First-principles data

Compound  System  Method  Remark  Water coverage [H2O per nm²]
(010) surface of antipolar orthorhombic (Pbca) HfO2  long axis a, with water at a chemical potential of -1.0 eV from a free molecule's energy at 0 K, lowest termination found  r²SCAN+rVV10  not checked against measurements  4.0
surface of polar Pca21 Hf0.5Zr0.5O2 cut parallel to the (110) plane  polar axis c, with water at a chemical potential of -1.5 eV from a free molecule's energy at 0 K, lowest termination found  r²SCAN+rVV10  not checked against measurements  5.4
(110) surface of cubic (fluorite, Fm-3m) CeO2  with water at a chemical potential of -1.0 eV from a free molecule's energy at 0 K, lowest termination found  r²SCAN+rVV10  not checked against measurements  9.6
the (10-10) surface of wurtzite (P63mc) AlN  with water at a chemical potential of -1.5 eV from a free molecule's energy at 0 K, lowest termination found  r²SCAN+rVV10  not checked against measurements  13.0
the (101) surface of non-polar orthorhombic (Pbcn) ZrO2  with water at a chemical potential of -1.0 eV from a free molecule's energy at 0 K, lowest termination found  r²SCAN+rVV10  not checked against measurements; the Pbcn crystal isn't quite a minimum  7.4
(0001) surface of α (corundum, R-3c) Al2O3  with water at a chemical potential of -1.0 eV from a free molecule's energy at 0 K, lowest termination found  r²SCAN+rVV10  not checked against measurements  10.2